Calculated properties

Calculations on Nb2Co2InSb (space group P-4m2, No. 115) with r²SCAN+rVV10 yield a density ρ of 8.70 g/cc, a decomposition energy (negative if stable) of -4 meV atom⁻¹ and a cohesive energy (E_coh) of 5.09 eV atom⁻¹.

Calculations on Mo4Al3Ge5 (space group P1) with r2SCAN yield a volume per atom of 14.9 Å^3/atom.

With r2SCAN, we obtain for In16O17 (space group Cm, No. 8) a net magnetization of 0.00 μ_B/atom.

With HSE06, we obtain for GaSiAsSe (space group P6_3mc, No. 186) a calculated VBM–CBM gap of 1.40 eV.

With LDA, we obtain for MgPtBi (space group F-43m, No. 216) a volume per atom of 21.7 Å^3/atom.

Calculations on InHf6N4 (space group R-3m, No. 166) with PBEsol yield a heat of formation of -1.44 eV atom⁻¹.

Calculations on Ti5O (space group Immm, No. 71) with r2SCAN yield a net magnetization of 0.00 μ_B/atom.

Calculations on La2MgC4 (space group P4/mbm, No. 127) with r2SCAN yield a density ρ of 5.36 g/cc, a decomposition energy (negative if stable) of 108 meV atom⁻¹, a cohesive energy (E_coh) of 5.89 eV atom⁻¹ and a density of states at the Fermi level of 0.29 per eV per atom.

Calculations on B2AsP (01-15) (space group R3m, No. 160) with r²SCAN+rVV10 (remark: may be polar) yield a surface energy σ of 2.19 J m-2.

Calculations on NiS (100) (space group P2_13, No. 198) (ISPIN = 1) with PBEsol yield a surface energy σ of 0.52 J m-2.

Calculations on Ti2NbCN2 (space group R3m, No. 160) with r2SCAN yield a density ρ of 6.29 g/cc, a decomposition energy (negative if stable) of 35 meV atom⁻¹, a cohesive energy (E_coh) of 6.97 eV atom⁻¹ and a density of states at the Fermi level of 0.30 per eV per atom.

Calculations on V4Be2C5 (space group R-3m) with r2SCAN yield a heat of formation of -0.40 eV atom⁻¹.